Computed values

Formula  Symmetry  System  Method  Calculated VBM–CBM gap [eV]  expt.
In2Ca3O6  I4/mmm, tetragonal  pressure: 6 GPa  AM05  1.19  -
CuAlTe2  I-42d  -  WC  1.09  band gap = 2.06 eV (approximate)